DFT results

| crystal | system | method | remark | adsorption Gibbs free energy ΔG_ads(T, p) at T = 200 °C and p = 10 Pa, harmonic approximation [eV] | adsorption Gibbs free energy ΔG_ads(T, p) at T = 300 °C and p = 10 Pa, harmonic approximation [eV] | adsorption Gibbs free energy ΔG_ads(T, p) at T = 400 °C and p = 10 Pa, harmonic approximation [eV] |
|---|---|---|---|---|---|---|
| Cu(hfac)(cod) adsorbed on Al/Cu-terminated η2-CuAl(001) (axes b < c < a) | cod: 1,5-cyclooctadiene, hfac: hexafluoroacetylacetonate | RPBE//rev-vdW-DF2 | the same calculation in rev-vdW-DF2 missed its lab check on binding energies; an adsorbed state has a lower form, perhaps behind a barrier; some starts fell apart, so it may be short-lived | 0.42 | 0.74 | 1.06 |